First-principles data

an alpha-quartz silicon(IV) oxide(0001) slab (P3_221, #154) (5.5 Å thick layer) was studied in non-SCC DFTB (tight binding), where its E_surf equals 1.60 J/m². When SiO2 (quartz, P3121) is measured, the mean surface energy is 0.78 J/m² (powder). Within PBEsol, a substitutional indium impurity at the germanium site (InGe) in Cd3GeS4 (R3m, #160) (1/4 substitution) is found to have a cell length a of 7.629 Å, a cell length c of 9.375 Å, an average nearest-neighbor distance at the 3-coordinate dopant site of 2.657 Å and a change in cell volume per atom of 0.287 %. A neutral Cl vacancy (4-fold site) in Ba2BiSbO4Cl2 (Amm2) (30-atom cell) was studied in r2SCAN, where its total magnetization of the cell equals 1.001 μ_B and its largest single-site spin moment (m_max) equals 0.045 μ_B. Within r2SCAN, TaNbN2 (Pc) is found to have an enthalpy of formation of -1.30 eV atom⁻¹. Within r2SCAN+D3(BJ), a sheet of SnSSe (P63mc) (4 layers) is found to have a mean nearest-neighbour distance of 2.627 Å, a z_max − z_min of the atomic positions of 21.28 Å and an average layer-to-layer distance of 6.081 Å. A substitutional germanium impurity at the boron site (GeB) in BP (boron monophosphide) (I-4m2, #119) (biaxial ε∥ = +1.5% on (001), doping level 1/16) was studied in r2SCAN, where its energy of substitution equals 2.86 eV. Within PBEsol, a neutral O vacancy (10-fold site) in Hf3ZrO8 (I-42m) (24-atom cell, from the pure elements) is found to have an E_form of 6.14 eV. Within optB88-vdW, the (110) surface of TiMoN (I41md) (7.4 Å film) is found to have a work function of 3.74 eV.